DFT results

According to BLYP, neutral interstitial Cr in CrF3 in No. 167 (32-atom cell) has a computed largest gap near EF of 0.903 eV and a computed ε(lowest unoccupied) − ε(highest occupied) of 0.000 eV.

At the SCAN level, Te substituting for Sb in InGaPSb in Pmm2 (25% Te) shows a computed ε(lowest unoccupied) − ε(highest occupied) of 0.000 eV.

According to LDA, the (11-20) surface plane of SnGeSTe in No. 160 (8.2 Å film) has a computed minimum direct energy gap of 0.759 eV.

At the CHGNet 0.3.0 (machine-learned potential) level, LiBi in P4/mmm shows a mean atomic volume of 25 A^3/atom.

At the MEAM (force field) level, the (001) surface of bcc Fe in Im-3m (21.2 Å film) shows a γ_surf of 2.5 J/m². As measured, Fe (α (bcc), Im-3m) has a mean surface energy of 2.2 J/m².

At the PBE level, a (100) film of Pt2NiTe3 (about 8 Å thick (on the ordered crystal's own axes), with Se for the outermost Te) shows a density of electronic states g(E) within roughly 0.2 eV on either side of the Fermi level of 0.443 states/eV per atom.

At the PBE+D3 level, the (010) surface plane of Mg2Zn3Te5 in No. 160 (4.4 Å film) shows an IP of 5.6 eV.

At the PBEsol level, a neutral Sn vacancy defect in δ-AuSn (32-atom cell) shows an average displacement of first-nearest-neighbor atoms away from the defect site of 0.042 angstrom and a maximum change in position of a host atom of 0.114 angstrom.

According to PET-OMat-S (machine-learned potential), TiNiGe2 in No. 31 has an arithmetic mean of the Voigt and Reuss shear moduli of 32.70 GPa, an E_VRH of 89.39 GPa, a VRH Poisson's ratio of 0.367, a longitudinal sound speed in the polycrystalline material of 4.714 km s⁻¹, a polycrystalline transverse sound velocity of 2.163 km s⁻¹ and a Debye temperature ΘD from the average sound velocity of 294.5 K.

According to PBEsol, an Au dopant on a Pd site in pyrite PdSe2 (1 in 8) has a density of electronic states g(E) within roughly 0.4 eV on either side of the Fermi level of 0.561 states/eV per atom.

At the PBE level, neutral S on the Fe site in marcasite FeS2 in No. 58 (under +2% of biaxial strain in the (001) plane, 24-atom cell, Fe-rich) shows a formation energy of 6.2 eV.

At the r²SCAN level, the (11-20) surface plane of GaAlP2 in No. 160 (5.8 Å film) shows an electron affinity of 5.0 eV.

At the r²SCAN level, CaPd2Ge2 in I4/mmm shows a density of electronic states g(E) within roughly 0.2 eV on either side of the Fermi level of 0.506 states/eV per atom.

At the r²SCAN level, the (110) surface plane of Zr2CO in No. 123 (6.9 Å film) (remark: doubtful: it includes the strain energy of another functional's geometry) shows a γ_surf of 1.4 J/m².

According to LDA, the (100) surface plane of InGa2As3 in No. 44 (6.1 Å film) has a γ_surf of 0.8 J/m².

According to PBE+D3(BJ), a freestanding sheet of Pt4SeS7 in No. 156 (1 layer) has a computed minimum direct energy gap of 1.877 eV.